PBE gives AlCr3B4 (space group Pmmm) (+3% uniaxial strain along [010], other dimensions held) an electronic density of states near the Fermi level (within about 0.2 eV) of 0.487 states/eV per atom.
PBE+D3(BJ) gives SnNbSe4 (space group P-3m1) an electronic density of states near the Fermi level (within about 0.2 eV) of 0.378 states/eV per atom.